crystal & space group & case & method & volume [A^3/atom] \\
\hline
monoclinic HfZrS$_{3}$Se & Pm & +2% strain applied along the [001] axis & HSE06+D3 & 24.0 \\
rhombohedral GaAl$_{4}$N$_{5}$ & R3m & - & PBEsol & 10.7 \\